Relaxed structures from a DFT study of Mg on Si's site at the Si core of the 30° Shockley partial in SiC (F-43m)

They can include metastable forms and reference structures, such as a clean host or a free molecule. Learned potentials proposed many of the starting structures, and made any amorphous part.

The defect in the dipole's cell (C288MgSi287), relaxed in r2SCAN:
576
Lattice="16.4965 -15.1155 0.7512 15.6266 15.1155 -0.6638 0 0 12.3218" pbc="T T T"
C 9.607 7.227 -0.269
Si 20.339 5.348 -0.159
C 20.32 7.227 -0.17
Si 11.403 7.852 -0.189
Si 22.091 7.86 -0.229
C 11.421 9.747 -0.174
Si 13.272 2.824 -0.085
Si 18.614 2.829 -0.064
C 13.223 4.71 -0.138
C 18.571 4.713 -0.115
Si 15.003 5.337 -0.117
C 14.986 7.224 -0.133
Si 16.766 7.85 -0.128
C 16.77 9.736 -0.109
Si 13.217 10.37 -0.116
Si 18.548 10.362 -0.127
C 18.569 12.247 -0.079
C 13.267 12.262 -0.054
Si 11.668 0.3 0.045
Si 16.932 0.309 0.046
C 16.85 2.195 -0.042
Si 15.067 12.898 -0.031
C 9.975 -0.363 0.116
C 15.171 -0.321 0.059
C 20.441 -0.315 0.075
C 13.498 -2.835 0.168
Si 9.987 -2.252 0.229
Si 20.611 -2.201 0.195
C 22.512 -5.344 0.327
C 24.303 -2.771 0.345
C 6.462 -5.391 0.45
Si 8.252 -4.815 0.363
Si 24.305 -4.687 0.394
C 8.272 -2.994 0.358
Si 4.706 -2.234 0.542
Si 26.134 -2.183 0.628
C 4.737 -0.338 0.652
Si 3.051 0.318 0.735
C 31.689 -0.322 0.829
C 26.274 -0.277 0.878
Si 29.938 0.321 0.873
C 3.239 2.21 0.906
Si 5.06 2.82 0.971
Si 26.52 2.893 1.114
C 5.098 4.712 1.058
C 26.543 4.765 1.157
Si 6.904 5.317 1.192
Si 8.707 7.87 1.245
C 7.369 -0.502 1.256
C 8.786 2.144 1.319
C 24.743 2.353 1.255
C 10.525 4.701 1.332
Si 22.987 5.403 1.295
C 22.978 7.267 1.301
Si 10.566 2.809 1.388
Si 21.265 2.847 1.417
C 15.903 4.71 1.433
C 21.231 4.732 1.378
Si 12.313 5.333 1.384
Si 17.677 5.339 1.424
C 12.304 7.224 1.364
C 17.657 7.223 1.409
Si 14.092 7.851 1.404
Si 19.431 7.851 1.381
C 14.105 9.741 1.424
C 19.429 9.731 1.396
Si 15.892 10.369 1.441
C 23.068 -0.312 1.534
C 14.18 2.195 1.481
C 19.508 2.205 1.488
Si 15.951 2.825 1.485
C 15.935 12.259 1.497
Si 17.722 12.894 1.488
C 12.524 -0.325 1.625
C 17.825 -0.321 1.61
Si 9.001 0.269 1.571
Si 14.279 0.309 1.593
Si 19.573 0.318 1.587
Si 24.706 0.534 1.591
C 14.404 -12.9 1.674
Si 16.188 -12.271 1.659
C 16.232 -10.381 1.724
Si 18.018 -9.755 1.738
Si 16.215 -4.721 1.742
C 16.165 -2.836 1.696
Si 12.608 -2.209 1.709
Si 17.933 -2.206 1.697
Si 12.689 -9.736 1.768
C 12.688 -7.856 1.792
C 18.03 -7.865 1.765
Si 14.462 -7.232 1.762
Si 19.817 -7.241 1.802
C 19.806 -5.35 1.787
C 14.442 -5.348 1.753
Si 10.886 -4.733 1.814
Si 21.592 -4.717 1.836
C 10.854 -2.851 1.781
C 21.547 -2.828 1.779
Si 7.358 -2.303 1.838
Si 23.324 -2.164 1.8
C 23.415 -7.889 1.924
Si 9.133 -7.244 1.893
C 9.123 -5.376 1.907
C 25.217 -5.333 1.968
Si 5.575 -4.763 2.006
C 5.589 -2.892 2.032
Si 27.022 -4.726 2.103
Si 5.799 0.274 2.109
C 27.061 -2.828 2.168
Si 28.882 -2.216 2.242
C 2.195 -0.326 2.267
Si 0.45 0.316 2.311
C 29.026 -0.319 2.383
Si 27.294 0.333 2.453
C 5.99 2.153 2.502
C 27.379 2.228 2.625
Si 25.66 5.387 2.722
Si 7.817 2.744 2.781
Si 23.888 2.954 2.827
C 7.814 4.663 2.769
C 23.875 4.804 2.819
Si 9.607 5.319 2.844
C 9.608 7.227 2.811
C 13.219 4.706 2.943
Si 20.34 5.352 2.922
C 14.986 7.224 2.948
C 20.321 7.232 2.912
Si 11.403 7.853 2.889
Si 22.091 7.872 2.855
C 11.42 9.75 2.904
C 11.482 2.184 2.971
C 16.855 2.198 3.041
C 22.163 2.228 2.963
Si 13.265 2.819 2.998
Si 18.617 2.833 3.018
C 18.572 4.717 2.967
Si 15.001 5.336 2.964
Si 16.768 7.852 2.953
C 16.776 9.74 2.971
Si 13.216 10.371 2.964
Si 18.558 10.367 2.953
C 13.261 12.264 3.027
C 18.601 12.259 3
Si 15.061 12.897 3.049
C 15.188 -0.321 3.143
Si 11.584 0.302 3.138
Si 16.941 0.312 3.132
Si 22.219 0.337 3.077
C 17.063 -12.903 3.188
Si 13.532 -12.262 3.233
Si 18.859 -12.274 3.205
C 13.509 -2.84 3.249
Si 15.269 -2.206 3.225
C 9.79 -0.343 3.217
C 20.485 -0.311 3.152
C 13.567 -10.374 3.293
C 18.906 -10.383 3.279
Si 20.702 -9.763 3.338
Si 15.347 -9.748 3.273
C 15.353 -7.86 3.298
Si 11.801 -7.234 3.344
Si 17.135 -7.234 3.301
C 11.784 -5.357 3.339
C 17.118 -5.347 3.291
Si 13.55 -4.722 3.294
Si 18.899 -4.721 3.31
C 18.851 -2.833 3.261
Si 9.943 -2.219 3.313
Si 20.626 -2.197 3.28
C 10.031 -7.865 3.405
C 20.721 -7.866 3.357
Si 22.516 -7.241 3.435
C 22.52 -5.331 3.405
C 8.178 -2.816 3.45
C 24.329 -2.749 3.421
C 6.453 -5.37 3.534
Si 8.216 -4.734 3.45
Si 24.316 -4.681 3.472
Si 4.768 -2.242 3.618
Si 26.18 -2.189 3.711
C 4.951 -0.349 3.709
Si 3.152 0.304 3.797
C 31.662 -0.322 3.909
C 26.433 -0.316 4.004
Si 29.917 0.321 3.954
Si 24.786 0.529 3.965
C 3.264 2.199 3.98
Si 5.075 2.81 4.044
C 5.105 4.708 4.13
Si 26.545 2.909 4.205
C 26.553 4.774 4.241
C 24.788 2.345 4.347
Si 6.907 5.317 4.268
Si 8.708 7.871 4.324
C 8.751 2.126 4.418
C 10.517 4.692 4.415
Si 22.993 5.391 4.378
C 12.301 7.221 4.443
C 22.982 7.257 4.378
Si 10.552 2.796 4.475
Si 21.269 2.852 4.502
C 15.902 4.711 4.514
C 21.234 4.732 4.457
Si 12.31 5.329 4.465
Si 17.675 5.34 4.504
C 17.655 7.224 4.49
Si 14.09 7.85 4.484
Si 19.429 7.85 4.462
C 14.105 9.741 4.503
C 19.426 9.73 4.481
Si 15.892 10.369 4.519
C 23.216 -0.269 4.649
C 14.181 2.195 4.559
C 19.517 2.206 4.568
Si 15.951 2.826 4.564
C 15.936 12.26 4.571
Si 17.724 12.896 4.559
Si 16.186 -12.268 4.739
C 12.53 -0.327 4.673
C 17.848 -0.317 4.693
Si 14.28 0.31 4.655
Si 19.603 0.322 4.673
C 14.4 -12.899 4.753
C 16.231 -10.378 4.804
Si 18.018 -9.75 4.819
C 18.032 -7.859 4.845
Si 14.466 -7.228 4.844
C 14.446 -5.344 4.836
Si 16.22 -4.718 4.824
C 10.854 -2.857 4.836
C 16.173 -2.832 4.779
Si 12.607 -2.212 4.776
Si 17.943 -2.202 4.781
Si 8.929 0.262 4.824
Si 12.697 -9.73 4.851
C 12.692 -7.852 4.875
Si 19.821 -7.235 4.883
C 19.815 -5.341 4.867
Si 10.887 -4.737 4.881
Si 21.605 -4.706 4.917
C 21.577 -2.809 4.858
Si 23.367 -2.149 4.891
C 23.416 -7.887 5.002
Si 9.135 -7.249 4.954
C 9.124 -5.382 4.952
C 25.218 -5.331 5.049
Si 5.57 -4.766 5.099
C 5.575 -2.899 5.146
Si 7.335 -2.296 5.1
Si 27.026 -4.734 5.188
C 27.067 -2.84 5.257
Si 28.887 -2.213 5.331
C 2.208 -0.323 5.309
Si 0.459 0.317 5.365
Si 5.722 0.291 5.363
C 29.032 -0.317 5.484
Si 27.299 0.343 5.54
C 5.957 2.178 5.6
C 7.341 -0.489 5.68
C 27.394 2.232 5.709
Si 25.662 5.392 5.805
Si 7.798 2.759 5.872
Si 23.901 2.915 5.9
C 7.808 4.671 5.85
C 23.887 4.777 5.898
Si 9.604 5.321 5.926
C 9.607 7.228 5.891
Si 22.089 7.862 5.933
C 11.499 2.186 6.05
C 22.172 2.236 6.045
C 13.221 4.711 6.023
C 18.57 4.715 6.046
Si 15.002 5.338 6.045
Si 20.338 5.349 6.004
C 14.985 7.225 6.029
C 20.319 7.227 5.991
Si 11.404 7.851 5.971
Si 16.765 7.851 6.034
C 11.423 9.744 5.985
Si 13.219 10.37 6.045
Si 18.547 10.363 6.035
C 16.853 2.198 6.118
Si 13.271 2.826 6.076
Si 18.616 2.832 6.099
C 16.769 9.737 6.053
C 18.568 12.248 6.083
C 13.27 12.262 6.108
Si 15.071 12.899 6.13
C 15.174 -0.318 6.22
C 20.539 -0.304 6.23
Si 11.666 0.301 6.206
Si 16.936 0.312 6.209
Si 22.28 0.366 6.156
C 17.068 -12.903 6.261
Si 13.543 -12.259 6.318
Si 18.864 -12.275 6.279
C 13.5 -2.834 6.329
C 18.866 -2.826 6.341
Si 15.264 -2.203 6.304
C 9.973 -0.363 6.277
C 13.572 -10.371 6.374
C 18.909 -10.383 6.354
Si 20.705 -9.767 6.414
Si 15.351 -9.745 6.355
C 15.357 -7.858 6.379
C 20.722 -7.868 6.436
Si 11.798 -7.229 6.426
Si 17.138 -7.231 6.382
C 11.775 -5.349 6.42
C 17.124 -5.343 6.371
Si 13.546 -4.719 6.375
Si 18.906 -4.716 6.391
Si 9.987 -2.252 6.389
Si 20.647 -2.192 6.364
C 10.023 -7.851 6.486
Si 22.516 -7.243 6.515
C 22.52 -5.333 6.487
Si 8.251 -4.815 6.524
C 8.272 -2.994 6.519
C 24.325 -2.761 6.509
C 6.46 -5.39 6.611
Si 24.315 -4.688 6.556
Si 4.705 -2.233 6.704
Si 26.161 -2.204 6.785
C 4.737 -0.337 6.813
Si 3.051 0.319 6.896
C 26.337 -0.304 7.023
C 31.699 -0.321 6.984
Si 29.952 0.324 7.026
C 3.239 2.211 7.067
Si 5.059 2.82 7.132
C 5.098 4.712 7.218
Si 26.558 2.903 7.285
C 26.549 4.768 7.32
C 7.368 -0.502 7.417
Si 24.794 0.516 7.45
C 24.786 2.312 7.436
Si 6.904 5.317 7.352
Si 8.706 7.87 7.406
C 8.785 2.145 7.479
Si 10.565 2.809 7.549
C 10.524 4.701 7.493
C 21.233 4.731 7.534
Si 12.313 5.334 7.546
Si 22.992 5.392 7.453
C 12.303 7.225 7.526
C 22.981 7.259 7.453
Si 19.43 7.851 7.541
C 14.179 2.196 7.641
C 19.515 2.206 7.642
Si 15.95 2.826 7.644
Si 21.269 2.849 7.593
C 15.901 4.711 7.594
Si 17.676 5.34 7.585
C 17.656 7.224 7.57
Si 14.09 7.852 7.566
C 14.104 9.742 7.587
C 19.428 9.732 7.557
Si 15.891 10.37 7.603
Si 9 0.269 7.732
Si 19.604 0.321 7.746
C 15.933 12.26 7.659
Si 17.721 12.895 7.65
C 14.412 -12.896 7.834
Si 16.193 -12.268 7.82
C 12.523 -0.324 7.784
C 17.846 -0.317 7.757
C 23.212 -0.281 7.782
Si 14.278 0.31 7.751
C 16.235 -10.378 7.884
Si 18.021 -9.752 7.899
Si 12.696 -9.732 7.933
C 18.034 -7.861 7.925
Si 14.465 -7.229 7.924
C 14.445 -5.345 7.913
C 19.815 -5.343 7.949
Si 16.219 -4.718 7.902
C 10.853 -2.852 7.941
C 16.173 -2.833 7.855
C 21.577 -2.811 7.945
Si 12.607 -2.209 7.869
Si 17.943 -2.202 7.857
C 12.691 -7.853 7.953
Si 19.822 -7.237 7.964
Si 10.886 -4.733 7.975
Si 21.604 -4.71 8.002
Si 7.358 -2.303 7.999
Si 23.372 -2.175 7.998
C 23.414 -7.889 8.084
Si 9.134 -7.246 8.054
C 9.123 -5.378 8.066
C 25.216 -5.334 8.132
Si 5.574 -4.763 8.166
C 5.588 -2.891 8.194
Si 27.024 -4.731 8.264
C 27.064 -2.843 8.323
Si 5.798 0.274 8.271
Si 28.88 -2.209 8.402
C 2.195 -0.326 8.429
C 29.046 -0.312 8.521
Si 0.45 0.316 8.472
Si 27.314 0.346 8.638
C 5.99 2.153 8.663
C 27.393 2.241 8.792
Si 7.817 2.744 8.942
C 7.813 4.662 8.929
Si 25.66 5.386 8.89
Si 23.885 2.928 9.032
C 23.876 4.794 8.96
Si 9.606 5.319 9.005
C 9.606 7.226 8.973
Si 22.092 7.869 9.011
C 11.482 2.184 9.132
C 22.154 2.225 9.127
C 13.218 4.707 9.104
C 18.572 4.716 9.125
Si 15.001 5.336 9.125
Si 20.341 5.351 9.083
C 14.986 7.224 9.109
C 20.322 7.232 9.07
Si 11.401 7.855 9.052
Si 16.767 7.852 9.114
C 16.776 9.741 9.133
C 11.416 9.751 9.069
Si 13.212 10.373 9.126
Si 18.557 10.367 9.114
C 16.854 2.197 9.196
Si 13.265 2.819 9.158
Si 18.616 2.831 9.176
C 13.255 12.267 9.189
C 18.6 12.259 9.162
Si 15.056 12.898 9.212
C 17.064 -12.903 9.35
C 15.189 -0.32 9.296
C 20.491 -0.308 9.294
Si 11.584 0.302 9.298
Si 16.943 0.311 9.283
Si 22.244 0.339 9.308
Si 13.538 -12.257 9.399
Si 18.859 -12.275 9.366
C 18.906 -10.385 9.44
Si 15.35 -9.745 9.435
C 13.509 -2.839 9.408
C 18.852 -2.834 9.419
Si 15.27 -2.205 9.382
Si 20.629 -2.196 9.448
C 9.79 -0.343 9.378
C 13.574 -10.369 9.455
Si 20.702 -9.765 9.499
C 15.355 -7.858 9.459
C 20.719 -7.87 9.518
Si 11.801 -7.233 9.507
Si 17.135 -7.234 9.462
C 11.784 -5.356 9.499
C 17.118 -5.347 9.451
Si 13.551 -4.722 9.454
Si 18.899 -4.722 9.472
Si 9.943 -2.219 9.474
C 10.031 -7.864 9.565
Si 22.514 -7.244 9.596
C 22.517 -5.339 9.569
Si 8.216 -4.735 9.61
Si 24.313 -4.683 9.641
C 8.178 -2.817 9.61
C 24.324 -2.762 9.598
C 6.453 -5.372 9.691
Si 4.768 -2.243 9.78
Si 26.188 -2.171 9.866
C 4.949 -0.349 9.87
Si 3.15 0.303 9.959
C 26.514 -0.363 10.085
C 31.66 -0.322 10.071
Si 29.914 0.32 10.113
C 3.263 2.197 10.141
Si 5.074 2.809 10.205
C 5.104 4.706 10.291
Si 26.51 2.914 10.372
C 26.564 4.79 10.403
Si 6.905 5.315 10.429
C 24.765 2.464 10.518
Si 22.993 5.39 10.534
C 22.981 7.258 10.532
Si 8.705 7.869 10.486
C 8.752 2.126 10.579
Si 10.552 2.795 10.636
C 10.517 4.692 10.576
C 21.231 4.731 10.615
Si 12.31 5.329 10.626
C 12.301 7.222 10.606
Si 19.43 7.849 10.622
Si 14.09 7.85 10.645
C 19.427 9.729 10.641
C 14.182 2.194 10.718
C 19.505 2.203 10.723
Si 15.952 2.824 10.723
Si 21.26 2.848 10.668
C 15.903 4.71 10.674
Si 17.677 5.338 10.664
C 17.656 7.222 10.65
C 14.104 9.742 10.664
Si 15.891 10.369 10.681
C 15.934 12.26 10.733
Si 17.722 12.895 10.721
C 22.982 -0.369 10.848
C 12.531 -0.328 10.832
C 17.83 -0.321 10.841
Si 14.282 0.309 10.813
Si 19.583 0.315 10.824
Mg 24.794 0.456 10.767
C 14.4 -12.901 10.918
Si 16.184 -12.27 10.902
C 16.167 -2.835 10.937
Si 12.608 -2.212 10.936
Si 17.935 -2.206 10.937
C 16.229 -10.381 10.966
Si 18.014 -9.755 10.98
Si 12.697 -9.724 11.013
C 18.026 -7.867 11.006
C 12.695 -7.846 11.036
Si 14.466 -7.226 11.005
Si 19.813 -7.245 11.045
C 19.799 -5.361 11.029
C 14.444 -5.344 10.996
Si 10.887 -4.737 11.042
Si 16.217 -4.719 10.984
C 10.854 -2.857 10.996
C 21.535 -2.859 11.025
Si 8.929 0.261 10.984
Si 9.134 -7.248 11.114
C 9.124 -5.382 11.112
Si 21.584 -4.729 11.081
Si 23.307 -2.16 11.055
C 23.414 -7.891 11.163
C 25.214 -5.337 11.214
Si 5.572 -4.768 11.259
C 5.576 -2.901 11.306
Si 7.336 -2.296 11.26
Si 27.017 -4.728 11.353
C 27.052 -2.839 11.429
Si 28.871 -2.213 11.493
C 2.204 -0.324 11.472
Si 0.452 0.315 11.529
Si 5.722 0.29 11.524
C 29.028 -0.319 11.654
Si 27.288 0.33 11.68
C 7.341 -0.49 11.841
C 5.957 2.177 11.761
C 27.381 2.227 11.868
Si 7.798 2.758 12.033
Si 23.88 2.94 12.047
C 7.807 4.67 12.012
Si 25.652 5.394 11.963
C 23.865 4.81 12.071
Si 9.604 5.321 12.087
C 11.5 2.185 12.211
C 22.145 2.223 12.201
Si 22.183 0.319 12.311
C 17.065 -12.905 12.424
Si 18.862 -12.277 12.441
Si 13.527 -12.263 12.478
C 13.569 -10.374 12.536
C 18.907 -10.387 12.515
Si 15.346 -9.749 12.516
C 15.353 -7.862 12.54
Si 17.132 -7.237 12.543
C 17.114 -5.351 12.533
Si 13.545 -4.719 12.535
C 18.84 -2.841 12.502
Si 15.262 -2.206 12.464
Si 20.703 -9.771 12.576
C 20.719 -7.874 12.597
C 10.021 -7.847 12.648
Si 11.796 -7.228 12.586
C 11.775 -5.348 12.582
Si 18.893 -4.726 12.551
Si 22.513 -7.248 12.677
